amorphous InGaZnO_x (In/Ga/Zn molar ratio 3/1/2), O atom (bonded to 2 In, 1 Ga and 1 Zn; 2.76 Å from the defect) at interstitial H (charge -1; as a hydroxyl; nearest metals Zn at 2.5 Å, Ga at 2.9 Å, In at 2.9 Å, Ga at 2.9 Å and In at 3.0 Å)
functional: LAK on r2SCAN geometries
remark: such values missed their lab check; a learned potential made the glass; it may ionize in a larger cell; metals trap two of the electrons, and in HSE06 such forms are almost never as stable as charge +1
¹⁷O C_Q: 3.06 MHz

amorphous InGaZnO_x (In/Ga/Zn molar ratio 5/1/3), O atom (bonded to 2 In, 1 Ga and 1 Zn at 1.92 to 2.28 Å), defect-free, melt-quenched sample 1
functional: HSE06 on r2SCAN geometries
remark: such values missed their lab check; a learned potential made the glass
¹⁷O C_Q: -1.91 MHz